Calculated properties

A (2-1-12) slab of Ti6ON in P-31c was studied in r2SCAN, where its γ_surf equals 2.17 J/m2.